Formula; Symmetry; Functional; Lowest optical phonon at the zone centre (negative if imaginary) [cm⁻¹]
TiWTe8; P422; PBEsol; -35.13